First-principles data

Calculations on SrIn2Ag3 (P6/mmm) with MACE-MPA-0 (machine-learned potential) yield a lowest ω_opt(Γ) (< 0 if imaginary) of 16.88 cm^-1.
Calculations on V5Ni (Cmmm) with PET-OMat-S (machine-learned potential) (remark: without LO-TO splitting) yield an ω_max(Γ) of 290 cm^-1.